Computed values

1. rock salt ZnO with S on 8.33% of the anion sites, stress-free, Zn48O44S4 cell: PBEsol (remark: not checked against measurements) lattice constant a 4.345 Å
2. SrTiO₃/SrZrO₃ superlattice (perovskite structure, (001) orientation), stacking 1/3, all stresses relaxed, Pc structure, pc axes, a no longer than b: LDA (remark: not checked against measurements) lattice constant a 4.020 Å, lattice constant b 4.020 Å, lattice constant c 4.000 Å, volume per formula unit 64.64 Å³, mean bond angle at the anions that join octahedra 157.2 degrees, largest deviation of a cell angle from 90° 0.1 degrees
3. a (001) superlattice of perovskite SrTiO3 and SrHfO3, 1 and 3 cation planes in turn, stress-free, space group Pc, pseudocubic axes a ≤ b: LDA (remark: not checked against measurements) lattice constant a 4.005 Å, lattice constant b 4.005 Å, lattice constant c 3.987 Å, volume per formula unit 63.94 Å³, mean bond angle at the anions that join octahedra 158.3 degrees, largest deviation of a cell angle from 90° 0.1 degrees
4. zinc-blende-type AlN alloyed with In and La at cation fractions of 4.17% and 4.17%, respectively, cell and ions relaxed to zero stress, single Al₄₄In₂La₂N₄₈ SQS cell: LDA (remark: not checked against measurements) lattice constant a 4.413 Å
5. AlN in the NaCl (B1) structure containing 16.7% beryllium and 16.7% tin on the metal sites, cell and ions relaxed to zero stress, single Al₃₂Be₈Sn₈N₄₈ SQS cell: r²SCAN (remark: not checked against measurements) lattice constant a 4.150 Å
6. GaN in the NaCl (B1) structure containing 4.17% beryllium and 4.17% hafnium on the metal sites, cell and ions relaxed to zero stress, single Ga₄₄Be₂Hf₂N₄₈ SQS cell: PBEsol (remark: not checked against measurements) lattice constant a 4.239 Å
7. zinc-blende-type AlN alloyed with Be and Sn at cation fractions of 4.17% and 4.17%, respectively, cell and ions relaxed to zero stress, single Al₄₄Be₂Sn₂N₄₈ SQS cell: PBEsol (remark: not checked against measurements) lattice constant a 4.385 Å
8. hafnium-substituted rock-salt MgO with 2 Mg vacancies, 2 Hf for Mg per 16 formula units, most stable configuration found, fully relaxed, C2/m symmetry, pseudocubic a ≤ b ≤ c: LDA (remark: not checked against measurements) lattice constant a 4.128 Å, lattice constant b 4.249 Å, lattice constant c 4.249 Å, volume per formula unit 18.63 Å³, largest deviation of a cell angle from 90° 0.4 degrees
9. AlN in the NaCl (B1) structure containing 4.17% lithium and 8.33% hafnium on the metal sites, cell and ions relaxed to zero stress, single Al₄₂Hf₄Li₂N₄₈ SQS cell: LDA (remark: not checked against measurements) lattice constant a 4.078 Å
10. cell of 16 CaO formula units in the NaCl structure with 4 Mg substituting for Ca, single SQS, zero stress, space group Cm, pseudocubic a ≤ b ≤ c: PBEsol (remark: not checked against measurements) lattice constant a 4.639 Å, lattice constant b 4.639 Å, lattice constant c 4.663 Å, volume per formula unit 25.08 Å³, largest deviation of a cell angle from 90° 0.1 degrees
11. layered hexagonal AlN co-doped with 16.7 cat% Ca and 16.7 cat% Ti, held flat, epitaxial constraint: wurtzite-phase (0001), biaxial strain +3%, single quasirandom configuration, Al₃₂Ca₈Ti₈N₄₈: r2SCAN+rVV10 (remark: not checked against measurements) lattice constant a 3.347 Å, lattice constant c 4.411 Å
12. zinc-blende-type GaN alloyed with Sr and Sn at cation fractions of 4.17% and 4.17%, respectively, cell and ions relaxed to zero stress, single Ga₄₄Sr₂Sn₂N₄₈ SQS cell: LDA (remark: not checked against measurements) lattice constant a 4.516 Å